DFT results

With HSE, we obtain for Co1 Pd6 Zn1 in P$\bar{3}$m1, trigonal (periodic 2/2 multilayer) a computed band gap of 0.00 eV. With GGA-PBEsol, we obtain for Pt3Rh3Mg4In2 in P4/mmm (1 + 1 superlattice) a computed band gap of 0.00 eV. Calculations on Mo2 V1 in P$\bar{3}$m1, trigonal with GGA-PBEsol yield a density of electronic states g(E) within roughly 0.4 eV on either side of the Fermi level of 0.608 states/eV per atom, an isotropic shear modulus μ (Hill approximation) of 108.5 GPa, a Hill-averaged Young's modulus of 285.4 GPa, a C11 of 391.5 GPa, a C12 of 177.5 GPa and a C13 of 198.5 GPa. Calculations on fluorite-type PtAl$_{2}$ in Fm$\bar{3}$m, cubic with r2SCAN+SOC yield a density of electronic states g(E) within roughly 0.4 eV on either side of the Fermi level of 0.379 states/eV per atom. Calculations on Au2 Ta1 W1 Zr4 in P4/mmm, tetragonal (periodic 1/1 multilayer) with TPSS yield a density of electronic states g(E) within roughly 0.4 eV on either side of the Fermi level of 0.927 states/eV per atom. With MACE-MPA-0 (machine-learned potential), we obtain for Ce1 Cu2 La1 Si2 in P$\bar{3}$m1, trigonal (periodic 1/1 multilayer) a formation energy from the elements of -0.60 eV/atom. With DFT-LDA, we obtain for C1 O1 Ti2 in P4/mmm, tetragonal a density of electronic states g(E) within roughly 0.4 eV on either side of the Fermi level of 0.464 states/eV per atom. With r²SCAN, we obtain for AgLaPd2Al2 in P-3m1 a ρ of 7.298 g/cm3, a nearest-neighbor distance averaged over all atoms of 2.710 angstrom, an a of 4.393 angstrom, a lattice parameter c of 6.992 angstrom and an average bond length from Pd to its 10 closest atoms of 2.880 angstrom. Calculations on Al2 Cr1 Mo1 Nb2 V2 in Pm, monoclinic (periodic 1/1 multilayer) with v2-sregTM yield a magnetic moment of 0.22 μB per atom. Calculations on Cd2SiGeN4 in I-4 (3 + 3 superlattice) with HSE yield a ρ of 6.398 g/cm3, a nearest-neighbor distance averaged over all atoms of 1.910 angstrom, an a of 4.849 angstrom, a lattice parameter c of 25.27 angstrom, an average bond length from Si to its 4 closest atoms of 1.750 angstrom and an average bond length from Ge to its 4 closest atoms of 1.854 angstrom. Calculations on Au2 Sn2 Sr1 in P4/nmm, tetragonal with GGA-PBEsol yield a density of electronic states g(E) within roughly 0.4 eV on either side of the Fermi level of 0.413 states/eV per atom. Calculations on Cr1 Ge1 O2 in R$\bar{3}$m, rhombohedral with GGA-PBEsol yield a V/N of 11.7 Å³/atom.